Formula  Symmetry  Method  Result
C$_8$H$_{12}$N$_2$O$_6$  P2$_1$  r2SCAN+rVV10  electron effective mass at 6° from the c axis 1.9 mₑ; effective electron mass in the b direction 3.4 mₑ; electron mass in a direction 6° away from the perpendicular to the b–c plane 22 mₑ
CsEuMnO$_3$  Cmcm  r2SCAN+U  m$_e$*[001] 6.7 mₑ; electron effective mass along the a axis 19 mₑ
C$_4$H$_{12}$N$_2$O$_{13}$Si$_6$  C2/c  r2SCAN+rVV10  electron effective mass m* parallel to the reciprocal axis a* 0.61 mₑ; effective electron mass in the b direction 0.66 mₑ; m$_e$*[001] 0.76 mₑ
LaAsO$_3$  R3m  r²SCAN  in-plane (ab) electron effective mass 1.2 mₑ; m$_e$*[001] 0.92 mₑ
BaLaAgS$_3$  Pnma  r2SCAN+rVV10  effective electron mass in the b direction 0.54 mₑ; m$_e$*[001] 1.1 mₑ; electron effective mass along the a axis 1.2 mₑ
LiAcO$_2$  Cmcm  r²SCAN  electron effective mass along the a axis 0.42 mₑ; effective electron mass in the b direction 0.62 mₑ; m$_e$*[001] 0.80 mₑ
K2TiI2Br4  C2/m, No. 12  r2SCAN+rVV10  electron effective mass m* parallel to the reciprocal axis a* 1.8 mₑ; m$_e$*[001] 3.9 mₑ; effective electron mass in the b direction 4.0 mₑ
GdAuOSe  Cmme  r²SCAN  electron effective mass along the a axis 0.60 mₑ; m$_e$*[001] 0.90 mₑ; effective electron mass in the b direction 1.4 mₑ
C$_{26}$H$_{31}$NO$_4$  P1  r2SCAN+rVV10  effective electron mass at 6° to the [1$\bar{1}$0] direction 6.8 mₑ; effective electron mass at 20° to the [110] direction 10 mₑ; electron effective mass at 5° from the c axis 12 mₑ
MnIn$_2$VCl$_6$  P$\bar{1}$  r2SCAN+U  effective mass of electrons at an angle of 2° to the normal of the ab plane 0.79 mₑ; effective mass of electrons in the plane perpendicular to that direction 0.94 mₑ
C$_{10}$H$_{12}$IN$_5$O$_3$  P2$_1$  r2SCAN+rVV10  electron effective mass at 2° from the c axis 12 mₑ; effective electron mass in the b direction 14 mₑ
CsKMnCl$_4$  P2$_1$/m  r2SCAN+U+rVV10  effective electron mass in the b direction 0.66 mₑ; effective electron mass at 14° to the [101] direction 0.67 mₑ; effective electron mass at 12° to the [10$\bar{1}$] direction 0.88 mₑ
CsCaICl$_2$  P4/mmm  r2SCAN+rVV10  in-plane (ab) electron effective mass 0.93 mₑ; m$_e$*[001] 0.50 mₑ
PbAuAsO$_4$  P2/c  r²SCAN  effective electron mass at 8° to the [10$\bar{1}$] direction 0.57 mₑ; effective electron mass in the b direction 0.79 mₑ; effective electron mass at 19° to the [101] direction 1.1 mₑ
Ra$_3$VO$_5$  I4/mcm  r2SCAN+U  in-plane (ab) electron effective mass 5.5 mₑ; m$_e$*[001] 7.6 mₑ
RbUReO$_6$  Imm2  r2SCAN+U  electron effective mass along the a axis 0.27 mₑ; m$_e$*[001] 1.7 mₑ; effective electron mass in the b direction 3.2 mₑ
CsBePaS$_4$  P2$_1$/m  r2SCAN+rVV10  electron effective mass along the a axis 5.0 mₑ; effective electron mass in the b direction 8.7 mₑ
Cu$_2$ZrTeS$_2$  C2/m  r²SCAN  effective electron mass in the b direction 0.18 mₑ; effective mass of electrons at an angle of 28° to the normal of the ab plane 1.0 mₑ; effective electron mass at 10° to the [10$\bar{1}$] direction 3.0 mₑ
Ba$_8$As$_5$Cl  I$\bar{4}$  r2SCAN+rVV10  in-plane (ab) electron effective mass 1.1 mₑ; m$_e$*[001] 0.35 mₑ
BiAuS2  R-3m  r2SCAN+rVV10  in-plane (ab) electron effective mass 0.20 mₑ; m$_e$*[001] 1.6 mₑ
Cs2GeTeS2  C2/m  r2SCAN+rVV10  m$_e$*[001] 1.4 mₑ; electron effective mass m* parallel to the reciprocal axis a* 3.0 mₑ; effective electron mass in the b direction 3.5 mₑ
CsRb2Ga3F12  R-3m  r²SCAN  in-plane (ab) electron effective mass 0.53 mₑ; m$_e$*[001] 0.61 mₑ
Ba2CmF8  C2/m  r²SCAN  effective electron mass in the b direction 4.3 mₑ; electron effective mass at 2° from the c axis 6.2 mₑ
K2BaPuO4  P2/m  r²SCAN  effective electron mass at 10° to the a direction 1.2 mₑ; effective electron mass in the b direction 2.5 mₑ; effective mass of electrons at an angle of 10° to the normal of the ab plane 5.2 mₑ
Rb$_3$AuS$_2$  R$\bar{3}$c  r2SCAN+rVV10  in-plane (ab) electron effective mass 0.93 mₑ; m$_e$*[001] 0.30 mₑ
Na$_2$LiSc$_3$Se$_6$  C2/m  r²SCAN  effective electron mass in the b direction 0.60 mₑ; electron effective mass along the a axis 0.60 mₑ; effective mass of electrons along the ab-plane normal 1.1 mₑ
CaYAl$_3$O$_7$  P2$_1$  r²SCAN  electron effective mass at 12° from the c axis 0.49 mₑ; effective electron mass in the b direction 0.50 mₑ; electron mass in a direction 12° away from the perpendicular to the b–c plane 0.56 mₑ
Rb$_3$TlPu$_2$Se$_6$  C2/m  r2SCAN+rVV10  electron effective mass along the a axis 5.4 mₑ; effective electron mass in the b direction 18 mₑ
Cu$_4$Mo$_5$O$_{17}$  P$\bar{1}$  r²SCAN  electron effective mass at 4° from the c axis 2.8 mₑ; electron effective mass m* along a direction tilted 13° from the reciprocal axis b* 4.3 mₑ; electron mass in a direction 8° away from the perpendicular to the b–c plane 18 mₑ
Ba$_2$Mg$_2$MnF$_{10}$  C2/m  r2SCAN+U  effective mass of electrons at an angle of 2° to the normal of the ab plane 0.56 mₑ; effective electron mass in the b direction 0.57 mₑ; effective electron mass at 2° to the a direction 0.60 mₑ
Li2CoBr4  P2/m  r2SCAN+U  effective electron mass in the b direction 12 mₑ
C$_{12}$H$_{15}$NO  P2$_1$  r2SCAN+rVV10  effective electron mass in the b direction 7.5 mₑ